First-principles data

Crystal	Space group	Functional	Remark	Result
ordered Mg0.25Cd0.5Zn0.25S	#160	WC	-	direction-averaged hole mass mh (harmonic mean) 0.442 m0
ordered MgS0.5Se0.25Te0.25	#99	DFT (PBEsol)	doubtful	direction-averaged hole mass mh (harmonic mean) 0.444 m0
GaB4P4Sb	#82	HLE17	-	direction-averaged hole mass mh (harmonic mean) 0.385 m0
B3PAsSb	#8	HLE17	-	direction-averaged hole mass mh (harmonic mean) 0.275 m0
ordered In0.25Ga0.25Al0.5Sb	#115	DFT-LDA	doubtful: the gap is so narrow that the bands may be inverted	direction-averaged hole mass mh (harmonic mean) 0.055 m0
Na2HgSnSe2S2	#5	N12	-	direction-averaged hole mass mh (harmonic mean) 0.615 m0
LiHg2TlSe2S2	#5	DFT (PBEsol)	doubtful: the gap is so narrow that the bands may be inverted	direction-averaged hole mass mh (harmonic mean) 0.106 m0
BaLaZnNbO6	#1	DFT (PBEsol)	doubtful	direction-averaged hole mass mh (harmonic mean) 0.912 m0
In3AlAsSb3	Cm	TASK	-	direction-averaged hole mass mh (harmonic mean) 0.110 m0
GaAl6BN8	#115	mBJ	doubtful	direction-averaged hole mass mh (harmonic mean) 0.731 m0
TiZr2S6	#12	HSE06+D3(BJ)	-	direction-averaged hole mass mh (harmonic mean) 0.546 m0; G_VRH 33.79 GPa; aggregate Young's modulus Y (VRH) 81.93 GPa; max. Γ phonon freq. (computed cell) 373.0 cm⁻¹; Poisson's ratio (Voigt–Reuss–Hill average) 0.212
LuHfSbO6	#149	DFT (PBEsol)	doubtful: two programs disagree under PBEsol	direction-averaged hole mass mh (harmonic mean) 2.581 m0
BeCdZn2S4	#38	r2SCAN meta-GGA	-	direction-averaged hole mass mh (harmonic mean) 0.527 m0
BaSrAgBi	#216	r2SCAN meta-GGA	doubtful: the gap is so narrow that the bands may be inverted	direction-averaged hole mass mh (harmonic mean) 0.184 m0
SrHfF6	#166	MS0	doubtful	direction-averaged hole mass mh (harmonic mean) 2.944 m0
Pb2ZnI6	#162	rev-vdW-DF2	-	direction-averaged hole mass mh (harmonic mean) 0.646 m0; G_VRH 6.03 GPa; aggregate Young's modulus Y (VRH) 15.75 GPa; single-crystal elastic constant C11 30.34 GPa; single-crystal elastic constant C12 11.26 GPa
LiZrIrSn	#216	r2SCAN meta-GGA	-	direction-averaged hole mass mh (harmonic mean) 0.638 m0
ordered AgGa0.5Al0.5Se2	#82	r2SCAN meta-GGA	-	direction-averaged hole mass mh (harmonic mean) 0.384 m0
Pb3MgSeTe3	#38	DFT (PBEsol)	-	direction-averaged hole mass mh (harmonic mean) 0.102 m0; G_VRH 20.74 GPa; aggregate Young's modulus Y (VRH) 52.70 GPa; Poisson's ratio (Voigt–Reuss–Hill average) 0.271; isotropic aggregate VP 2.968 km s⁻¹
HgIn2Te2Se2	#3	r2SCAN meta-GGA	-	direction-averaged hole mass mh (harmonic mean) 0.237 m0; max. Γ phonon freq. (computed cell) 201.3 cm⁻¹; excess enthalpy over a mechanical mixture of P-42m HgIn2Se4 and P-42m HgIn2Te4 7.176 meV/atom
CsRb2LuI6	#146	r2SCAN meta-GGA	doubtful	direction-averaged hole mass mh (harmonic mean) 5.523 m0
ZnTiO3	#36	r2SCAN+rVV10	-	direction-averaged hole mass mh (harmonic mean) 1.837 m0; ΔE relative to R-3 63.14 meV/atom
Ca3NF3	#11	GLLB-SC	doubtful	direction-averaged hole mass mh (harmonic mean) 3.036 m0
AsVO4	I41/amd	rSCAN	-	direction-averaged hole mass mh (harmonic mean) 0.526 m0